Calculated properties

am-InGaZnO4, In atom (bonded to 5 O; 3.43 Å from the defect) at an O vacancy (charge 0; the missing O was bonded to 2 Ga and 1 Zn; nearest metals Ga at 1.3 Å, Zn at 1.9 Å, Ga at 2.5 Å, Ga at 3.1 Å and Zn at 3.4 Å); HSE06 on r2SCAN geometries (remark: such values missed their lab check, which had only other elements; a learned potential made the glass); quadrupole coupling C_Q of ¹¹⁵In 163 MHz